{"formula": "AlN", "sg": "P63mc", "case": "wurtzite structure, in biaxial tension in (11-20), equal strains in the plane, free along its normal", "xc": "r2SCAN", "d(Al–N) of the most stretched bond at biaxial strain ε = 10% [angstrom]": 2.046, "d(Al–N) of the most stretched bond at biaxial strain ε = 12% [angstrom]": 2.091, "d(Al–N) of the most stretched bond at biaxial strain ε = 14% [angstrom]": 2.143, "d(Al–N) of the most stretched bond at biaxial strain ε = 16% [angstrom]": 2.222, "d(Al–N) of the most stretched bond at biaxial strain ε = 18% [angstrom]": 2.281, "d(Al–N) of the most stretched bond at biaxial strain ε = 20% [angstrom]": 3.380}